Calculated properties

Compound; Case; Method; Remark; Result
MoO2Cl2 + SiH2Cl2 → MoH(O)2Cl + SiHCl3 (gas-phase ligand exchange); -; transition-state theory with Eckart tunneling on ωB97M-V//ωB97X-D3(BJ); not checked against measurements; "log10 P_rxn (per collision, T = 100 °C, high-pressure limit) -20.3; log10 P_rxn (per collision, T = 200 °C, high-pressure limit) -17.2; log10 P_rxn (per collision, T = 300 °C, high-pressure limit) -15.2; log10 P_rxn (per collision, T = 400 °C, high-pressure limit) -13.8"
bare W(110) surface; "reaction SiH2I2 → SiH2I* + I* at a full inhibitor layer of (dimethylamino)trimethylsilane (bound by SiMe3(NMe2) → SiC5H14N* + ½ H2; 2.0 per nm²), less one molecule per cell,, 10 Pa gas pressure, 1.48 nm² cell"; transition-state theory on rev-vdW-DF2//r2SCAN+rVV10; "not checked against measurements; an upper limit; with estimated vibrations"; log10 of the reaction probability per impingement at T = 400 °C 0.0
homogeneous gas reaction MoO2Br2 + SiH2 → MoO2(SiH2Br)Br (bond insertion); -; transition-state theory with Eckart tunneling on ωB97M-V//ωB97X-D3(BJ); "this method missed its lab check on rates; in ωB97M-V at 300 °C it's limited by collisions, so only an upper bound; overstated, as the saddle lies below the reactants; may be far slower at low pressure"; "log10 P_rxn (per collision, T = 100 °C, high-pressure limit) 0.0; log10 P_rxn (per collision, T = 200 °C, high-pressure limit) 0.0; log10 P_rxn (per collision, T = 300 °C, high-pressure limit) 0.0; log10 P_rxn (per collision, T = 400 °C, high-pressure limit) 0.0"
clean (100) surface of TiN; "reaction MoCl5 → MoCl4* + Cl* at a full inhibitor layer of butylphosphonic acid (bound by BuPO3H2 → PC4H10O3* + ½ H2; 5.6 per nm²), 10 Pa gas pressure, 1.78 nm² cell"; transition-state theory on rev-vdW-DF2//r2SCAN+rVV10; "not checked against measurements; a surface atom is drawn up, over an unknown barrier; from a constrained structure, not a true saddle; with estimated vibrations"; log10 of the reaction probability per impingement at T = 400 °C -47.0